Calculated properties

| compound | space group | case | functional | remark | result |
|---|---|---|---|---|---|
| Ba₃SrNb₂O₉ | P3̄m1, No. 164 | - | TASK | - | calculated widest gap near the Fermi level 4.112 eV; calculated gap between filled and empty levels 4.112 eV |
| C38-type manganese aluminum germanide | - | Ga_{Ge} defect, 1 in 8 | PBEsol | - | density of states within about 0.4 eV of the Fermi level 0.503 states/eV per atom; spin polarisation near the Fermi level -24.97 %; net spin moment of the cell 15.51 μB; largest spin moment on one atom 1.940 μB |
| Ag8Zn2Ga | C2/m | (110) surface, 7.8 Å film | r2SCAN+SOC | - | calculated band gap 0.00 eV |
| hexagonal molybdenum(IV) telluride | - | Ti_{Mo} defect, 1 in 8 | rVV10 | doubtful: the cell isn't fully relaxed | substitution energy -0.57 eV |
| CaYTeSe | R3m, No. 160 | - | HSE06 | - | calculated band gap 0.00 eV |
| In3GaAsPSb2 | Amm2 | - | GAM | - | formation energy -0.04 eV per atom |
| lithium metaantimonate (LiSbO₃) | R3̄c, No. 167 | - | MGGAC | - | calculated band gap 3.28 eV |
| LaCu₃S₃ | R3̄, No. 148 | Ti_{La} defect, 1 in 4 | N12 | - | net spin moment of the cell 1.001 μB; largest spin moment on one atom 0.829 μB |
| IrGe2 | C2/m | neutral Ir-on-Ge antisite (5-fold site), 36-atom cell | PBEsol | - | density of states within about 0.4 eV of the Fermi level 0.424 states/eV per atom |
| InAl₂As₂Sb | Cm, No. 8 | - | HSEsol | - | calculated band gap 1.62 eV |
| TaNbN2 | P-62m | (10-10) surface, 10.3 Å film | r2SCAN | - | surface energy 3.32 J/m² |
| bismuth pyrotitanate (Bi₂Ti₂O₇) | C2/m, No. 12 | (110) facet, 16.7 Å film | vdW-DF3-opt2 | - | ionization energy 6.36 eV |
| Co5Ga3 | Cmmm | - | r2SCAN | - | density of states within about 0.4 eV of the Fermi level 0.523 states/eV per atom; spin polarisation near the Fermi level -24.84 %; largest spin moment on one atom 2.188 μB |
| WMo₃CrC₅ | Amm2, No. 38 | Cu_{Cr} defect, 1 in 5 | r2SCAN | - | density of states within about 0.4 eV of the Fermi level 0.271 states/eV per atom |
| C3A (Ca₃Al₂O₆) | I4/mmm, No. 139 | Se_{O} defect (next to 1 Al), 1 in 30 | r2SCAN+D3(BJ)-ATM | - | substitution energy 4.47 eV |
| Pt7Ni5 | P2/m | neutral Ni vacancy (next to 6 Ni and 6 Pt), 24-atom cell, Pt-rich | PBEsol | doubtful: it relaxed to a cell whose proportions differ from the given one's by over 8% | formation energy 1.36 eV |
| ScZrCoZn | F4̄3m, No. 216 | - | PBEsol | - | density of states within about 0.4 eV of the Fermi level 0.812 states/eV per atom |
| Pb3SSe2 | C2/c | (010) surface, 19.2 Å film | SCAN+rVV10 | doubtful: it includes the strain energy of another functional's geometry | surface energy 0.52 J/m² |
| TaWMoSi6 | I4mm | - | PBEsol | - | density of states within about 0.2 eV of the Fermi level 0.199 states/eV per atom; shear modulus (Hill average) 177.4 GPa; Young's modulus (Hill average) 417.1 GPa; elastic constant C11 365.0 GPa; elastic constant C12 147.7 GPa; elastic constant C13 101.3 GPa |
| TiNb3 | Fm-3m | neutral Ti-on-Nb antisite (next to 8 Nb), 32-atom cell | v2-sregTM | - | density of states within about 0.4 eV of the Fermi level 1.659 states/eV per atom |
| ScBiO₃(100) surface | Pnma, No. 62 | 11.7 Å film | r2SCAN | - | electron affinity 3.03 eV |
| HfAu2Zn | Fm-3m | (110) surface, 4.6 Å film | LDA | doubtful | density of states within about 0.2 eV of the Fermi level 0.654 states/eV per atom |
| V8Pt | - | (101) film, about 11 Å thick ({310} on the underlying cubic axes) | PBEsol | - | work function 3.83 eV |
| RuCo2Al3 | P4/mmm | Pt substituting for Ru, 1 in 4 | HSE06 | - | density of states within about 0.4 eV of the Fermi level 0.163 states/eV per atom |
| MnCu2In | Fm-3m | Mg substituting for Mn, 1 in 8 | r2SCAN | - | density of states within about 0.4 eV of the Fermi level 0.324 states/eV per atom; spin polarisation near the Fermi level -16.98 %; largest spin moment on one atom 4.119 μB |
| LiCl₂ | P1̄, No. 2 | Cl_{Li}× defect, 24-atom cell | PBE0 | - | calculated widest gap near the Fermi level 3.872 eV; calculated gap between filled and empty levels 3.872 eV |
| IrNi₃Ge₂ | Pmc2₁, No. 26 | - | r2SCAN | - | lattice constant a 3.781 Å; lattice constant b 7.208 Å; lattice constant c 5.455 Å |
| ErNiC₂ | Amm2, No. 38 | - | HSE06 | - | magnetic moment 0.76 μB per atom |
| cubic BaFeO₃ | - | Cl_{O} defect, 1 in 24 | WC | doubtful: the result may owe much to the strain of another method's geometry | net spin moment of the cell 32.05 μB; largest spin moment on one atom 3.384 μB |
| ordered Hf₀.₂Zr₀.₆Ti₀.₂N | I4mm, No. 107 | O_{N} defect (next to 1 Hf, 1 Ti and 4 Zr), 10% O | r2SCAN | - | lattice constant a 3.192 Å; lattice constant c 22.66 Å; mean distance from the doped site to its 6 nearest neighbours 2.290 Å; change in volume per atom 0.053 % |
| Pd₃AuSn₂Sb₆(0001) surface | R3̄, No. 148 | 11.3 Å film | HSE06 | doubtful: it includes the strain energy of another functional's geometry | surface energy 0.59 J/m² |
| TiP₂O₆F₂ | P3̄m1, No. 164 | freestanding sheet, 3 layers | HSE06+D3 | - | calculated smallest direct gap 4.136 eV; hole mass (harmonic mean over directions) 1.230 m_e |